DFT-r2SCAN gives FeGeOSe (P212121) a net magnetic moment of 0.0 μB per atom.
DFT-r2SCAN gives AlIrO4 (I4_1md) a net magnetic moment of 0.0 μB per atom.
DFT-r2SCAN predicts that AgNiS4Sn (Imma) has a net magnetic moment of 0.1 μB per atom.
r2SCAN+rVV10 gives La2N (R-3m) a net magnetic moment of 0.3 μB per atom.